Computed values

W on Hf's site near the interface of amorphous HfO2 on amorphous SiO2, 0.3 Å into the amorphous HfO2 from interface 2, at a site bonded to 7 O by TASK (remark: one site in one model; a metastable level in HSE06; includes a wider rearrangement of the stack; not converged with the cell's size; the same calculation in HSE06 missed its lab check) → 0/-2 trap level above the valence band edge of amorphous HfO2 3.64 eV
restructured form of adsorbate-free C54-TiSi2(001) after adsorbing 0.6 N per nm², cell area 1.57 nm² by RPBE//r2SCAN+rVV10 (remark: a rebuilt layer, which a real surface needn't reach) → Φ 4.34 eV, Φ(modified) − Φ(unmodified) 0.04 eV
rhombohedral Pb2ZrTiO6 (space group R3m), interstitial silver atom by r2SCAN with HSE06 band edges (remark: a lower state may be missing; less sure for a partly filled d or f shell; a charge may not be stable; the host's gap is unsure) → transition level ε(+3/+2) measured from the VBM 0.91 eV, transition level ε(+3/+2) measured down from the CBM 2.97 eV, transition level ε(+2/+1) measured from the VBM 1.12 eV, transition level ε(+2/+1) measured down from the CBM 2.76 eV
interstitial H in amorphous In-Ga-Mg oxide (In:Ga:Mg = 1:1:1), mean over samples, Fermi level at the conduction band minimum, against ½H2 by HISS (remark: a learned potential made the glass; the activation energy is too high, to judge by measurements on In-Ga-Zn oxides) → formation energy of the most stable site plus percolation barrier for migration, charge +1 1.04 eV
sinoite (Si2N2O), manganese atom occupying a silicon lattice site, spin-1 center in the +1 charge state, symmetry close to C1 by PBEsol on HSE06 geometries → N↑ − N↓ summed over all Mn atoms 1.64 electrons, N↑ − N↓ summed over all N atoms 0.23 electrons, N↑ − N↓ summed over all O atoms 0.06 electrons, N↑ − N↓ summed over all Si atoms 0.08 electrons
zinc-blende GaAs, interstitial titanium atom, charge +1, spin 3/2, about Td symmetry, nucleus: Ga with 4 As at 2.45 to 2.46 Å, 8.39 Å from the atom with the most spin, mean of 24 alike by r2SCAN on HSE06 geometries → ∫(ρ↑ − ρ↓) dV over the atom's Voronoi cell 0.002 electrons
bare (0001)-oriented titanium surface, ordered monolayer of the phosphonic acid C4H11O3P (R-PO(OH)2 → RPO3H* + ½ H2, R = butyl), areal density 3.85 nm⁻², 2-molecule supercell by optB88-vdW on rev-vdW-DF2 geometries (remark: not checked against measurements; r2SCAN+rVV10's magnetism here may be an artefact; without spin, though the layer may be magnetic) → average reaction energy per adsorbate (uncoated surface and gas as reference, negative = favourable) -4.34 eV
amorphous In-Ga oxide (In:Ga = 2:1), O atom (bonded to 4 In; 2.93 Å from the defect) at interstitial H (charge +1; as a hydroxyl; nearest metals In at 2.6 Å, Ga at 2.6 Å, In at 2.7 Å, In at 2.8 Å and In at 3.5 Å) by r2SCAN (remark: such values missed their lab check; a learned potential made the glass) → NQCC C_Q for ¹⁷O -1.96 MHz, quadrupole asymmetry parameter η 0.78
Na2Si2O5 (amorphous), one He atom, at one cell's bottleneck, in a ring of 2 Na, 4 Si and 6 O atoms, centred 1.56 Å from the nearest atom of the undisturbed glass, closest contact He to Na 2.22 Å by r2SCAN+rVV10 (remark: a learned potential made the glass; bonds of the glass change) → length of the jump through the saddle point 4.6 angstrom, maximum host-atom displacement between the endpoints of the migration step 0.4 angstrom, activation energy for that single hop out of the shallower well (coarser computational settings) 0.46 eV, single-jump Ea from the more stable side (coarser settings) 0.59 eV
the reaction SiH2Cl2* → SiHCl2* + H* on Si-terminated NbSi2(10-12) precovered with 13.7 Si per nm², 1.53 nm² cell by optB88-vdW//rev-vdW-DF2 (remark: the same calculation in rev-vdW-DF2 missed its lab check on clean surfaces' barriers; the surface itself rearranges; the layer has a lower arrangement that the search missed) → reverse Ea relative to isolated adsorbed products 1.67 eV
orthorhombic TiSi (space group Pnma), yttrium atom occupying a titanium lattice site by r2SCAN (remark: not checked against measurements) → dissolution energy of Y with elemental bulk Y and Ti as reference states 1.21 eV
monoclinic HfO2, magnesium atom occupying a hafnium lattice site next to a sulfur atom occupying an oxygen lattice site, charge +1, spin 1/2, on the O site with 3 Hf at a mean 2.08 Å, about C1 symmetry, nucleus: O with 4 Hf at 2.12 to 2.37 Å, 3.14 Å from the atom with the most spin by r2SCAN on HSE06 geometries (remark: this charge is never the stable one; in a test radical the isotropic part was over 25% off the all-electron value) → ¹⁷O A_iso -7.47 MHz, anisotropic ¹⁷O hyperfine coupling constant b (A∥ = a + 2b) -4.37 MHz